Simulation summary

Compound & Case & Functional & Remark & Harmonic wavenumber [1/cm] \\
\hline
silicon (100)-(2×1) surface with one OH group and one hydrogen atom per dimer and the groups lined up on one side of the row & band of the bend of OH bonded to Hf and Si (one mode per cell) at the reacting site after the step O-H* + HfCl4 → O-HfCl3* + HCl, in-plane cell area of 1.2 nm² & DFT-PBEsol & the product may have lower forms & 1018 \\